Calculated properties

Sc2AlN3 (#71), (001) surface, 4.6 Å slab by DFT-PBE => mean NN distance 2.097 Å, distance between the top and bottom atomic planes of the slab 2.910 Å, shortest interatomic distance 2.073 Å